PET-OMAD-S (machine-learned potential) predicts that Sc5InN6 in C2/m has a volume per atom of 11.4 Å3/atom.